First-principles data

At the BEEF-vdW level, BaMg2LaCu (P4/mmm) shows a cell volume per atom of 31.5 Å³ per atom.
At the MACE-MPA-0 (machine-learned potential) level, Ni3In2 (P-3m1) shows a C44 of 47.05 GPa, a ν_VRH of 0.393, a speed of sound (longitudinal, polycrystalline) of 3.991 km/s, a polycrystalline transverse sound velocity of 1.673 km/s and an elastic Debye temperature θD of 223.6 K.
At the RPA@r2SCAN level, PtTaS2Se2 (C2/m) shows a heat of formation of -0.64 eV atom⁻¹.
At the DFT-PBEsol level, SbGaN2 (R-3m) shows a lowest ω_opt(Γ) (< 0 if imaginary) of -205.0 cm⁻¹.
According to DFT-r2SCAN, ScMnC2 (P4/nmm) (remark: doubtful; without LO-TO splitting) has a highest optical phonon frequency at Γ of 1141 cm⁻¹.
According to DFT-r2SCAN, Au2GaSb2 (Cmc21) has an elastic Debye temperature θD of 171.1 K.
According to DFT-PBEsol, scandium niobate (ScNbO4) (Cmmm) (+1.6% uniaxial strain along [100]) has an electron effective mass m* of 0.80 m0.
According to DFT-PBEsol, Mg2Mn2S3Te (Cm) (spins parallel) has a calculated electronic band gap of 0.22 eV.
According to DFT-PBEsol, Mg3Cd2HgTe6 (Cm) (+1.5% uniaxial strain along [100]) has an electron effective mass m* of 0.10 m0.
At the DFT-PBEsol level, CrCo8 (I4/mmm) (+1.6% uniaxial strain along [100]) (remark: doubtful) shows an average DOS within approximately ±0.2 eV of the Fermi level of 1.251 states/eV per atom, a spin polarization around the Fermi energy of -57.14 %, a maximum atom-resolved spin moment of 1.634 Bohr magnetons, an E(ε) − E(0) of 2.553 meV atom⁻¹ and a uniaxial stress (+ tensile, − compressive) of 4.906 GPa.
At the HSE03 level, CoPtCu2Al4 (P4mm) shows a calculated electronic band gap of 0.00 eV.
At the PBE0-1/3 level, CdAl4SbAs3Se (Pm) (+0.75% biaxial strain in the (100) plane) shows a calculated Eg (direct) of 2.791 eV.